DFT results

Task: estimate the r²SCAN result for Y solute at the Σ7(21-30)[0001] STGB in hcp Ru (solute at its minimum-energy site, area per solute 0.61 nm²).
Answer: d_min(Y-Ru) at the Y solute 2.80 Å, net Bader charge of the Y solute 1.63 e and Y solute Voronoi volume 18.3 Å^3